Calculated properties

Calculations on Cp2MoH2_ads → CpMoH2_ads + Cp_ads on Mo(110) precovered with 11.4 nm⁻² of O (slab cell with a surface area of 1.75 nm²) with rev-vdW-DF2 (remark: the layer has a lower arrangement that the search missed; the barrier may be far too high, as the path may not begin at the reactant's lowest pose; the saddle has no imaginary mode on a rigid slab; the layer rearranges into a higher form than its reference, and a lower one may exist) yield a net charge on the adsorbate at the saddle point (Bader partitioning) of -0.16 e and a ZPE difference between transition state and initial state of 0.01 eV.